First-principles data

NiV2O6 in P-1 by r2SCAN+U → enthalpy of formation -2.1 eV per atom